Calculated properties

DFT-r2SCAN run on rhombohedral BaRhZn2 [#160], (11-20) surface, 8.7 Å film finished: vacuum work function = 2.89 eV
r2SCAN+rVV10 run on VRu2Ni [P4/mmm] finished: mean atomic volume = 12.5 Å³ per atom
DFT-r2SCAN run on orthorhombic ordered Hf0.5Ti1.5Ga [#26], (1 1 0) surface, 9.5 Å film finished: vacuum work function = 3.36 eV
TPSS run on B1 silver chloride (remark: doubtful: it includes the strain energy of another functional's geometry) finished: heat of formation = -0.36 eV/atom [measured: formation enthalpy = -127 kJ/mol (cubic, 293 K)]
r2SCAN+SOC run on orthorhombic Zr3SiN [#63], (1 0 0) surface, 6.9 Å film finished: DOS near EF (about ±0.2 eV) = 0.785 states/eV per atom
r2SCAN+D3(BJ)-ATM run on monoclinic Ti6N5 [#12], (1 1 0) surface, 4.3 Å film finished: surface energy = 2.94 J/m^2
DFT-r2SCAN run on Mg2Sc2Ir4B [I4/mmm], (101) surface, 18.7 Å film finished: surface energy = 1.62 J/m^2
optB88-vdW run on CsHS2O7 [P-1], P substituting for O (site 7 of 7), 1 in 28 (remark: doubtful: it includes the strain energy of another functional's geometry) finished: energy of substitution = 3.65 eV
PET-MAD-S 1.6+D3(BJ) (machine-learned potential) run on triclinic Ta2Sn3SSe9 [#1], neutral selenium vacancy (V_Se) (site 9 of 9), 30-atom cell, from the pure elements finished: defect formation energy = 1.63 eV
HISS run on monoclinic Sc5Si6 [#10], titanium replacing scandium (Ti_Sc) (site 2 of 3), 1 in 20 finished: DOS near EF (about ±0.4 eV) = 0.307 states/eV per atom
DFT-PBEsol run on monoclinic RuRhTe4 [#14], neutral tellurium vacancy (V_Te) (next to 2 Rh, 1 Ru and 1 Te), 24-atom cell finished: DOS near EF (about ±0.4 eV) = 0.376 states/eV per atom
DFT-PBEsol run on orthorhombic ScFeO3 [#62] finished: net magnetic moment μ = 0.20 μB/atom
MACE-MPA-0 (machine-learned potential) run on tetragonal Nb2Pd9Zn [#123], neutral palladium antisite on the niobium site (Pd_Nb), 24-atom cell, from the pure elements finished: defect formation energy = 1.09 eV
optB88-vdW run on Cu2HfSe3 [P21/m] (remark: doubtful: it includes the strain energy of another functional's geometry) finished: heat of formation = -0.71 eV/atom
DFT-HSE06 run on Ti4Ru2NiPtBi4 [I-4] finished: computed VBM–CBM gap = 0.95 eV
DFT-HSE06 run on orthorhombic pentaniobium trisilicide (Nb5Si3) [#69], hafnium replacing niobium (Hf_Nb) (4-fold site), 1 in 20 finished: energy of substitution = 0.12 eV
r2SCAN+rVV10 run on orthorhombic germanium selenide, tin replacing selenium (Sn_Se), 1 in 16 finished: a = 11.03 Å, lattice constant b = 3.810 Å, lattice constant c = 4.536 Å, average distance from the dopant site to its 3 nearest neighbors = 2.721 Å, change in average atomic volume = 0.093 %
r2SCAN+SOC run on triclinic Ta3Ti2VC6 [#2], neutral hydrogen interstitial defect (H_i), 24-atom cell finished: DOS near EF (about ±0.4 eV) = 0.306 states/eV per atom
SCAN run on Zr6IrSb2 [P-62m] (remark: doubtful: it includes the strain energy of another functional's geometry) finished: heat of formation = -0.84 eV/atom
r2SCAN+rVV10 run on hexagonal molybdenum ditelluride (MoTe2) [#186], freestanding sheet, 3 layers finished: average distance from each atom to its closest neighbor = 2.720 Å, out-of-plane distance between the outermost atoms = 17.96 Å, mean spacing of neighbouring layers = 7.188 Å
vdW-DF2 run on hexagonal Ir2B3 [#194], (10-10) surface, 8.0 Å film finished: vacuum work function = 5.43 eV
HSE06+D3(BJ) run on monoclinic ordered Hf0.5Ti0.5Te2 [#10] finished: DOS near EF (about ±0.4 eV) = 0.247 states/eV per atom
rMS-RPBEl run on tetragonal La2Pd3InSi4 [#115], neutral indium antisite on the silicon site (In_Si) (site 2 of 3), 30-atom cell, from the pure elements (remark: doubtful: it includes the strain energy of another functional's geometry) finished: defect formation energy = 0.77 eV
DFT (LDA) run on anorpiment (arsenic trisulfide), lead replacing arsenic (Pb_As) (site 1 of 4), 1 in 16 (remark: doubtful: it includes the strain energy of another functional's geometry) finished: energy of substitution = 0.17 eV
mTASK run on monoclinic Ba3Sr3S2Te2Se2 [#10] finished: orientationally averaged effective hole mass (harmonic average) = 0.601 m_0
HISS+SOC run on monoclinic Ga5PAs3Sb [#8], (0 1 0) surface, 8.1 Å film finished: IP = 5.55 eV
HISS run on trigonal SrVZnF6 [#149], (11-20) surface, 10.8 Å film (remark: doubtful: it includes the strain energy of another functional's geometry) finished: surface energy = 0.63 J/m^2
N12 run on orthorhombic ordered LaGa0.5Al2.5 [#38], (0 1 0) surface, 6.6 Å film (remark: doubtful: it includes the strain energy of another functional's geometry) finished: surface energy = 1.39 J/m^2
DFT (LDA) run on rhombohedral Ca2AuO2Br [#166] finished: average high-frequency dielectric constant = 4.359, direction-averaged n(0) = 2.088, refractive index difference ne − no = -0.039
DFT-HSE06 run on Ag3TiF7 [R3m], Sb substituting for Ti, 1 in 4 finished: computed max. energy gap near EF = 2.480 eV, computed energy separation between the highest filled and lowest empty states = 0.000 eV
DFT-HSE06 run on monoclinic Pb4SnSSe4 [#12], (1 1 0) surface, 8.1 Å film finished: surface energy = 0.31 J/m^2
DFT-r2SCAN run on tetragonal TiNbPdZn [#99], neutral titanium antisite on the palladium site (Ti_Pd), 32-atom cell finished: DOS near EF (about ±0.4 eV) = 0.827 states/eV per atom